DFT results

* alpha-gallium nitride, Be_Ga center, charge state 0, total spin 1/2, approximate point group C3v: r2SCAN on HSE06 geometries net unpaired spin on all beryllium atoms combined 0.00 electrons, net unpaired spin on all gallium atoms combined -0.02 electrons, net unpaired spin on all nitrogen atoms combined 1.02 electrons